Rh(hfac)(CO)2 adsorbed on Rh(111) precovered with 5.7 CO per nm², 1.57 nm² cell, hfac: hexafluoroacetylacetonate by rev-vdW-DF2 → net adsorbate charge (Bader partitioning of the electron density) -0.67 e, adsorbate-induced work function change -0.25 eV, maximum harmonic vibrational wavenumber of the adsorbate 3068 cm-1
HI on the hfac-covered Ir(111) surface (1.9 hfac nm⁻²), 1.61 nm² cell, hfac: hexafluoroacetylacetonate by rev-vdW-DF2 → net adsorbate charge (Bader partitioning of the electron density) 0.32 e, adsorbate-induced work function change -0.45 eV, maximum harmonic vibrational wavenumber of the adsorbate 2056 cm-1